Simulation summary

Calculations on a nanosheet of SnZnS2 (Cm, no. 8) (2-layer stack) with GW (G₀W₀@PBE) yield a computed smallest direct gap of 3.551 eV.
With OFR2, we obtain for Ca2B2SiO7 (P-421m, no. 113) a computed smallest direct gap of 6.028 eV.
Calculations on Ti2Pd2GaSb (I-42d, no. 122) with r2SCAN meta-GGA yield a computed smallest direct gap of 0.657 eV.
With r2SCAN-L, we obtain for the (010) face of RbGeF2Cl (P21/m, no. 11) (12.0 Å slab) a computed smallest direct gap of 3.874 eV.
Calculations on a sheet of USbAsO6 (Cm) (1 layer) with HISS yield a computed smallest direct gap of 4.603 eV.
With HISS, we obtain for the (11-20) face of potassium hexafluoroarsenate (R-3m, no. 166) (15.0 Å slab) a computed smallest direct gap of 9.406 eV.
Calculations on the (010) surface of Cd4HgS3Se2 (R3m) (8.4 Å film) with r2SCAN meta-GGA yield a computed smallest direct gap of 1.693 eV.
Calculations on the (111) face of cubic cesium hafnium bromide (12.4 Å slab) with r2SCAN+rVV10+SOC yield a computed smallest direct gap of 3.599 eV.